formula, symmetry, system, method, result, measured
Hf1 O2, P-3m1, -, PBE+D3(BJ), lattice constant a 3.227 Å; lattice constant c 4.633 Å; density 8.365 g/cm³; mean distance to the nearest neighbour 2.098 Å, Hf1 O2 (phase not stated): density 10.108 g/cm³ (X-ray diffraction)
ordered Ga0.5Al0.5N, P3m1, +3% biaxial strain in the (0001) plane, GGA-PBE, strain normal to the (0001) plane -1.491 %, -